Simulation summary

LC-ωPBE run on ZnAlBiTe in R3m, on the lattice of ZnAlSbTe finished: computed band gap = 5.51 eV
HSE06+D3(BJ) run on P2S3 in Pmn2_1 finished: computed band gap = 3.16 eV
HISS run on VNi3 in Fmmm finished: computed band gap = 0.00 eV
DFT-HSE06 run on Mo3W5 in Pmm2, in the Nb3W5 lattice finished: computed band gap = 0.00 eV
PBE0 run on Mg5ZnTeS2Se3 in P1 finished: computed band gap = 3.88 eV
TASK run on InGa2BAs4 in Pmm2 finished: computed band gap = 0.75 eV
optB86b-vdW run on TaRh2Al3 in P4/mmm finished: computed band gap = 0.00 eV
DFT (LDA) run on MgHfN2 in R-3m finished: computed band gap = 1.09 eV